Computed values

| formula | system | theory | remark | result |
|---|---|---|---|---|
| clean Ru(0001) | reaction Ru(tmm)(CO)3 → Ru(tmm)(CO)2* + CO* (Ru(tmm)(CO)3 = tricarbonyl(trimethylenemethane)ruthenium) at a full inhibitor layer of trimethoxy(propyl)silane (bound by Si(nPr)(OMe)3 → SiC6H15O3* + ½ H2; 1.9 per nm²), 1.57 nm² cell | rev-vdW-DF2//r2SCAN+rVV10 | not checked against measurements; the inhibitors move aside, over an unknown barrier | reaction energy before product desorption, relative to the separated reactants -1.51 eV |
| splitting of surface-bound AlBr into adsorbed aluminum and bromine atoms on Mo(321) | - | RPBE//rev-vdW-DF2 | this method puts whole depositions too far uphill | ΔE of reaction with adsorbates at infinite separation -0.45 eV |
| reaction Ir(Cp)* + H* → Ir* + CpH* on Ir(111) | - | RPBE//rev-vdW-DF2 | this method puts whole depositions too far uphill | ΔE of reaction with adsorbates at infinite separation 1.53 eV |
| Rh(111) with its terrace covered by 1.0 F per nm² | etch step *Rh + *F → RhF(g) (the Rh is an adatom, and takes F from the terrace), 0.99 nm² cell | rev-vdW-DF2//r2SCAN+rVV10 | not checked against measurements; its electronic state is in doubt; r2SCAN+rVV10's magnetism here may be an artefact | reaction energy to the adsorbed products, before desorption -0.14 eV; reaction energy with the product kept adsorbed in its lowest-energy geometry found -0.64 eV |